{"compound": "Na9ScMo6O24", "space_group": "R-3", "system": "(11-20) surface", "method": "DFT-r2SCAN", "surface energy σ [J m⁻²]": 0.41}
{"compound": "Zn4OS3", "space_group": "P-43m", "system": "neutral Zn vacancy, Zn-rich", "method": "DFT-r2SCAN", "formation enthalpy [eV]": 4.09}
{"compound": "tetragonal NpCoGa5", "space_group": "P4/mmm", "method": "DFT-r2SCAN", "maximum local moment m_max [μ_B]": 3.46, "net magnetization [T]": 0.00, "unsigned degree of spin polarisation at EF [%]": 0.00, "energy advantage of parallel spin alignment over the best alternative arrangement [meV per magnetic atom]": -150}
{"compound": "triclinic Ba5MgIr4O18", "space_group": "P1", "method": "DFT-r2SCAN", "formation energy per atom [eV per atom]": -1.81}
{"compound": "cubic Hf6In2N", "space_group": "Fm-3m", "method": "DFT-r2SCAN", "B0 [GPa]": 135}
{"compound": "triclinic Ni2Pt3", "space_group": "P-1", "method": "DFT-r2SCAN", "shear modulus of elasticity [GPa]": 81, "tensile modulus [GPa]": 218}
{"compound": "triclinic LaGd7Ni8O16", "space_group": "P-1", "method": "DFT-HSE06", "calculated VBM–CBM gap [eV]": 2.56}
{"compound": "chalcopyrite BeGeAs2", "system": "temperature: 300, doping: 20", "method": "r2SCAN with spin-orbit coupling", "inertial (conductivity) effective mass at 300 K with 10²⁰ electrons/cm³ [m_0]": 0.43, "doping-optimized n-type power factor at 300 K for a 10 fs scattering time [μW/(cm K²)]": 4.8, "maximum n-type power factor along the best axis at 300 K (τ = 10 fs) [μW/(cm K²)]": 5.7, "hole m*_cond at p = 10²⁰ cm⁻³ and 300 K [m_0]": 0.39, "p-type power factor maximised over carrier concentration at 300 K for a 10 fs scattering time [μW/(cm K²)]": 6.6, "p-type PF_max (best axis, 300 K, τ = 10 fs) [μW/(cm K²)]": 6.7}
{"compound": "antifluorite Na2O", "method": "DFT-r2SCAN", "formation energy per atom [eV per atom]": -1.36, "observed": "formation enthalpy = -100.26 kcal/mol"}
{"compound": "trigonal Sr5Nb4O15", "space_group": "P-3c1", "method": "r2SCAN+rVV10", "B0 [GPa]": 136}
{"compound": "In2TeSe", "space_group": "P-6m2", "method": "DFT-r2SCAN", "high-frequency dielectric constant ε∞ (r2SCAN)": 8.44}
{"compound": "Li2SrSe2", "space_group": "P-3m1", "method": "DFT-r2SCAN", "magnetic moment [Bohr magnetons per atom]": 0.00}